Task: estimate the DD-PBE0 result for Cs2CaS2 (space group Ibam).
Answer: calculated minimum direct band gap 4.909 eV

Task: estimate the GGA-PBEsol result for In2SSe2 (space group Cc).
Answer: ΔEf -0.50 eV per atom

Task: estimate the GGA-PBEsol result for TiSi3C4 (space group Amm2) (remark: doubtful).
Answer: orientationally averaged effective hole mass (harmonic average) 1.314 mₑ

Task: estimate the r²SCAN result for SrAgO2 (space group P4/mmm).
Answer: (ρλ)_ab 14.49 10⁻¹⁶ Ω m² and ρλ product along [001] 789.5 10⁻¹⁶ Ω m²

Q: What does GGA-PBEsol give for YRhPtPd (space group Pmmm)?
A: The average DOS within approximately ±0.2 eV of the Fermi level is 1.060 states/eV per atom, the average band velocity magnitude at EF is 3.388 10⁵ m/s, the G_VRH is 75.10 GPa, the Hill-averaged Young's modulus is 197.0 GPa, the Drude plasma energy ħω_p averaged over directions is 5.023 eV and the product of resistivity and electron mean free path, averaged over directions is 7.964 10⁻¹⁶ Ω m².

Q: What does TM give for indium antimonide (InSb) (space group R-3m)?
A: The average DOS within approximately ±0.2 eV of the Fermi level is 0.594 states/eV per atom and the average band velocity magnitude at EF is 9.760 10⁵ m/s.

Task: estimate the HSE result for Ti2NbAl5 (space group Pmmm).
Answer: calculated E_gap 0.00 eV

Q: What does GGA-PBEsol give for Pt2CuAl (space group P4/mmm)?
A: The average DOS within approximately ±0.4 eV of the Fermi level is 0.212 states/eV per atom.

Q: What does GGA-PBEsol give for Ta2MoNi (space group P4/mmm) (remark: without LO-TO splitting)?
A: The highest optical phonon frequency at Γ is 245 1/cm.

Q: What does PET-MAD-S 1.6 (machine-learned potential) give for In4BP5 (space group I-4m2)?
A: The lowest q = 0 optical phonon frequency ν_opt (minus sign if imaginary) is 54.10 1/cm.

Q: What does PET-MAD-S 1.6 (machine-learned potential) give for MgZn4O5 (space group I-4m2)?
A: The lowest q = 0 optical phonon frequency ν_opt (minus sign if imaginary) is 90.66 1/cm, the Tr(κL)/3 at 300 K is 35.42 W m-1 K-1, the lattice thermal conductivity κ⊥ (normal to c) at 300 K is 40.28 W m-1 K-1 and the directionally averaged lattice thermal conductivity at 300 K without isotope scattering is 38.57 W m-1 K-1.

Task: estimate the PET-MAD-S 1.6 (machine-learned potential) result for Rb2BeCdAs2 (space group P-4m2).
Answer: lowest q = 0 optical phonon frequency ν_opt (minus sign if imaginary) -81.77 1/cm